Calculated properties

DD-PBE0 on HSE06 geometries predicts that an oxygen divacancy in theta-Al2O3 in C2/m (charge -1, spin 1/2, on the O site with 3 Al at a mean 1.83 Å and the O site with 3 Al at a mean 1.79 Å, about C1 symmetry, nucleus: Al with 3 O at 1.79 to 1.84 Å, 3.15 Å from the atom with the most spin) (remark: the isotropic part lacks core polarization) has an a_iso(²⁷Al) of 347 MHz and a ²⁷Al anisotropic hyperfine constant b (A∥ = a + 2b) of 18.1 MHz.
DD-PBE0 on HSE06 geometries gives Al-site B complexed with Al-site Ca in w-AlN (charge 0, spin 1/2, about Cs symmetry, nucleus: Al with 4 N at 1.87 to 1.92 Å, 1.92 Å from the atom with the most spin) (remark: the isotropic part lacks core polarization) an a_iso(²⁷Al) of -24.5 MHz and a ²⁷Al anisotropic hyperfine constant b (A∥ = a + 2b) of 1.11 MHz.